{"formula": "SiClI* → SiCl* + I* on the Mo/Si-terminated (110) surface of tetragonal MoSi2", "xc": "optB88-vdW//rev-vdW-DF2", "remark": "not checked against measurements", "energy of reaction with all species adsorbed separately [eV]": -0.10}
{"formula": "gaseous TaCl4(OMe)", "case": "name: tetrachloro(methoxo)tantalum", "xc": "G0W0@ωB97X-D3(BJ)//ωB97X-D3(BJ)", "remark": "not checked against measurements", "vertical ionization energy from occupied level 1 (counted from the HOMO, degenerate levels as one) [eV]": 11.1, "vertical ionization energy from occupied level 2 (counted from the HOMO, degenerate levels as one) [eV]": 11.6, "vertical ionization energy from occupied level 3 (counted from the HOMO, degenerate levels as one) [eV]": 11.9, "vertical ionization energy from occupied level 4 (counted from the HOMO, degenerate levels as one) [eV]": 12.0, "vertical ionization energy from occupied level 5 (counted from the HOMO, degenerate levels as one) [eV]": 12.8, "vertical ionization energy from occupied level 6 (counted from the HOMO, degenerate levels as one) [eV]": 13.1}
{"formula": "GaAl3P4", "sg": "P-43m", "case": "tantalum incorporated on the aluminum sublattice (TaAl), ordered alloy, under the most favorable growth conditions for the defect, Δμ_Ta = -1 eV and Δμ_Al = -0.44 eV relative to the elemental phases", "xc": "r2SCAN with HSE06 band edges", "remark": "the defect may not keep this charge in a larger cell; not checked against measurements", "defect formation energy at the valence band maximum (q = -2) [eV]": 8.61}
{"formula": "F-43m ZnSe containing 6.9×10²⁰ cm⁻³ of Ga_Zn defects (3.12% of Zn sites)", "case": "neutral dopants arranged periodically, fixed undoped r2SCAN cell, without spin-orbit interaction", "xc": "DFT (r2SCAN)", "remark": "not checked against measurements", "computed undoped band-gap energy Eg0 [eV]": 1.851}
{"formula": "stepped Ta(110) surface with a single Pd adatom at a close-packed step", "xc": "transition-state theory on PBEsol", "remark": "the same calculation in r2SCAN+rVV10 missed its lab check on barriers", "per-path rate constant for hopping along the foot of the step at 25 °C [s⁻¹]": 4800, "per-path rate constant for hopping along the foot of the step at 100 °C [s⁻¹]": 260000, "per-path rate constant for hopping along the foot of the step at 250 °C [s⁻¹]": 2.5e+07, "per-path rate constant for hopping along the foot of the step at 400 °C [s⁻¹]": 3.1e+08}
{"formula": "fluorine-modified monoclinic ZrO2(-111) (formerly bare, O substituted by 2 F, 0.8 per nm²)", "case": "recoil ejection of F from the surface, outward normal impulse on the fluorine atom, bound to the surface via 2 zirconium neighbors and recessed 0.18 Å from the highest atom, 1.33 nm² simulation cell at 0 K", "xc": "r2SCAN molecular dynamics", "remark": "not checked against measurements; the fragment may still share charge with the slab where its flight was stopped; from the kinematics of one elastic head-on hit from behind, so not a sputtering threshold", "min. He ion impact energy for threshold recoil [eV]": 14.2, "min. Ne ion impact energy for threshold recoil [eV]": 8.16, "min. Ar ion impact energy for threshold recoil [eV]": 9.33, "min. Kr ion impact energy for threshold recoil [eV]": 13.5, "min. Xe ion impact energy for threshold recoil [eV]": 18.5, "lowest primary electron energy able to impart the threshold recoil [keV]": 66.3}
{"formula": "GaSb", "sg": "F-43m", "case": "under a constant hydrostatic tension of 2 GPa, in tension along [100], other stresses relaxed, stress and strain counted from the hydrostatic state", "xc": "DFT (r2SCAN)", "remark": "on a k-mesh that may miss the band edges", "computed band-gap energy at 0% tensile elongation [eV]": 0.00, "computed band-gap energy at 1% tensile elongation [eV]": 0.00, "computed band-gap energy at 2.5% tensile elongation [eV]": 0.00, "computed band-gap energy at 5% tensile elongation [eV]": 0.00, "computed band-gap energy at 7.5% tensile elongation [eV]": 0.00, "computed band-gap energy at 10% tensile elongation [eV]": 0.00}
{"formula": "cobalt disilicide", "sg": "Fm-3m", "case": "Ar_i migration, Ar on the Co site with that atom kicked out in the ground state, at the highest saddle point for 3D diffusion, where Ar has 8 Si and 2 Co neighbors and host Co is off-lattice", "xc": "DFT (r2SCAN)", "remark": "rough, from a coarse k-mesh", "V_rel [Å^3]": 31.9}
{"formula": "Ni(111) (clean surface)", "case": "ordered monolayer of the thiol C6HF5S (R-SH → RS* + ½ H2, R = pentafluorophenyl)", "xc": "rev-vdW-DF2", "remark": "this kind of calculation missed its lab check; at one density or more, a lower structure may have been missed", "packing density with the lowest energy per molecule among 2.75, 3.21 and 3.85 [molecules/nm²]": 3.21}
{"formula": "H-transfer step from adsorbed NH2NH to the Ir(100) surface, NH2NH* → NHNH* + H*", "xc": "rev-vdW-DF2", "remark": "this method missed its lab check", "forward activation barrier from the adsorbed reactant [eV]": 0.70}
{"formula": "the reaction SiH2I2* → SiHI2* + H* on Si-terminated TaSi2(10-12) precovered with 7.9 CH3O per nm²", "case": "1.53 nm² cell", "xc": "optB88-vdW//rev-vdW-DF2", "remark": "the same calculation in rev-vdW-DF2 missed its lab check on clean surfaces' barriers; the surface itself rearranges; the layer rearranges into a lower form than its reference; an adsorbed state may be short-lived; it may split as it lands; the layer has a lower arrangement that the search missed; counts from the reactant's rearranged layer; the top may be too high, as its layer is in a higher form than the reactant's; the search may have missed a lower arrangement of the layer; may include a further rebuilding of the surface", "forward activation barrier from the adsorbed reactant [eV]": 1.50}
{"formula": "Zr–O bond cleavage in Zr(OH)F2-OZr(OH)3 (a cluster model of ZrO2) by HCl in aqueous solution", "case": "3 extra explicit H2O, [preassociated etchant] = 1 M, via initial coordination of the entering group to the metal", "xc": "LC-ωPBE-D3(BJ)/SMD//B3LYP-D4", "remark": "this method missed its lab check; the change with temperature is unreliable; the metal has fewer neighbors than in many solids, so may react far more easily than its film; the metal may hold too few waters; ωB97M-V's barriers on metals are below measured ones; forms with a further bridge, which can be much lower, were left out", "per-bond log10 TST rate (rate in s⁻¹) for 1 M preassociated etchant at T = 80 °C": 4.9}